Relaxed structures from a DFT study of Zr on Hf's site next to interstitial Cu in HfO2 (P21/c)

They can include metastable forms, forms that only their symmetry keeps from distorting, and reference structures, such as a clean host or a free molecule. Many lattices were held, and may come from another functional. Learned potentials proposed many of the starting structures, and made any amorphous part.

A supercell with the defect (1 Cu, 47 Hf, 96 O and 1 Zr atoms, charge +2, net moment 1 μB), relaxed in HSE06:
145
Lattice="-4.2489 10.3633 -5.2169 4.2489 10.3633 5.2169 11.0918 -5.1816 -5.2374" pbc="T T T"
Hf 7.793 5.408 -8.996
O 6.207 6.498 -7.995
O 6.754 3.802 -7.801
O 6.643 9.013 -7.723
O 8.445 0.823 -7.017
O 8.461 6.033 -7.049
O 8.477 11.218 -7.036
Hf 5.324 4.954 -6.91
O 3.417 6.012 -6.943
Hf 5.082 10.148 -6.75
Hf 7.337 2.353 -6.317
Hf 2.141 7.621 -6.313
Hf 7.339 7.572 -6.315
O 9.045 3.439 -6.052
O 9.002 -1.743 -6.016
O 3.918 3.534 -6.033
O -1.2 8.647 -6.03
O 3.893 8.626 -6.02
O 9.038 8.638 -6.04
O 10.864 -3.92 -5.364
O 5.744 6.414 -5.372
O 10.859 11.617 -5.366
O 10.838 1.248 -5.312
O 5.728 1.266 -5.338
O 10.846 6.438 -5.347
O 0.599 6.45 -5.283
O 0.626 11.619 -5.338
O 5.738 11.613 -5.331
O 6.244 3.912 -5.17
Cu 3.433 5.186 -5.22
O 1.114 9.097 -5.117
O 6.214 9.102 -5.115
O 8.043 1.716 -4.426
O 2.925 6.834 -4.416
O 8.041 6.911 -4.428
O -2.159 12.108 -4.439
O 2.928 12.084 -4.421
O 8.055 12.084 -4.438
Hf 9.764 -2.378 -4.151
Hf 9.791 13.134 -4.201
Hf -0.441 13.187 -4.152
Hf 4.703 2.74 -4.141
Hf 9.764 2.799 -4.135
Hf -0.493 8.01 -4.138
Hf 4.68 8.019 -4.138
Hf 9.772 7.987 -4.145
Hf 4.643 13.162 -4.14
Hf 6.888 0.201 -3.701
Hf 11.987 0.213 -3.7
Hf 6.884 5.396 -3.717
Hf 11.979 5.395 -3.699
Hf 1.751 10.582 -3.689
Hf 6.883 10.589 -3.706
Hf 11.988 10.568 -3.719
Zr 6.878 15.727 -3.709
O 3.431 4.353 -3.5
Hf 1.521 5.408 -3.545
O 8.594 -0.875 -3.42
O 8.58 4.306 -3.428
O -1.601 9.541 -3.439
O 3.461 9.462 -3.416
O 8.59 9.493 -3.423
O 3.494 14.686 -3.415
O 8.646 14.665 -3.435
O 5.292 6.516 -2.756
O 5.313 1.325 -2.73
O 10.412 1.327 -2.719
O 10.407 6.511 -2.728
O 0.092 6.56 -2.653
O 0.19 11.712 -2.725
O 5.305 11.691 -2.723
O 10.419 11.688 -2.744
O 5.347 16.889 -2.692
O 5.78 -1.325 -2.508
O 5.739 3.841 -2.541
O 10.888 3.844 -2.506
O 0.636 3.865 -2.46
O 0.673 9.038 -2.495
O 5.787 9.031 -2.515
O 10.901 9.015 -2.514
O 0.685 14.216 -2.512
O 5.79 14.202 -2.478
O 2.498 0.874 -1.818
O 7.61 0.86 -1.812
O 7.596 6.041 -1.825
O 12.719 6.05 -1.811
O 2.453 6.058 -1.8
O 2.501 11.233 -1.815
O 7.631 11.267 -1.822
O 2.51 16.42 -1.811
Hf 4.205 -0.202 -1.537
Hf -0.949 4.956 -1.46
Hf 4.216 5.001 -1.536
Hf 9.321 4.963 -1.538
Hf 4.208 10.138 -1.532
Hf 9.339 10.144 -1.549
Hf -0.896 10.158 -1.519
Hf -0.887 15.331 -1.54
Hf 4.206 15.329 -1.521
Hf 1.332 2.38 -1.087
Hf 6.444 2.375 -1.09
Hf 11.554 2.368 -1.103
Hf 11.532 7.542 -1.089
Hf 6.447 7.563 -1.096
Hf 1.319 12.739 -1.094
Hf 6.412 12.71 -1.098
Hf 1.329 17.927 -1.104
Hf 1.304 7.59 -1.038
O 3.056 3.476 -0.853
O 13.28 3.45 -0.841
O 8.155 3.456 -0.811
O 3.037 8.643 -0.8
O 8.161 8.645 -0.816
O 3.049 13.816 -0.81
O 4.869 6.442 -0.136
O 9.976 6.429 -0.114
O 4.878 11.624 -0.123
O 0.229 3.92 0.126
O 5.36 3.94 0.085
O 10.466 3.914 0.108
O 0.233 9.109 0.127
O 5.354 9.113 0.093
O 10.466 9.107 0.1
O 0.245 14.289 0.108
O 5.347 14.312 0.137
O 0.254 19.478 0.074
O 2.06 6.915 0.822
O 7.183 6.908 0.791
O 12.287 6.894 0.831
O 2.054 12.088 0.802
O 7.199 12.102 0.784
O 2.047 17.287 0.814
Hf 3.786 7.995 1.081
Hf 8.896 7.989 1.069
Hf 3.753 13.154 1.077
Hf 6.017 5.4 1.515
Hf 6.009 10.579 1.513
O 2.621 4.314 1.792
O 2.616 9.508 1.798
O 7.731 9.504 1.791
O 2.63 14.693 1.812
O 4.452 6.519 2.484
O 4.449 11.713 2.485
O 4.929 9.036 2.697
Hf 3.354 10.151 3.679
